Simulation summary

- HfO2 (Pca21), Si on Hf's site next to Sr on Hf's site, charge -2, C1 symmetry: r²SCAN ⟨d(Si–O)⟩ over 4 O neighbors of the defect Si 1.678 Å, net spin magnetic moment 0 Bohr magnetons